{"compound": "surface reaction cyclo[CH(O)CHCHCHCH](ads) → Cp(ads) + O(ads) on Rh(211)", "method": "rev-vdW-DF2", "remark": "not checked against measurements", "reaction energy (each species adsorbed separately) [eV]": -0.91}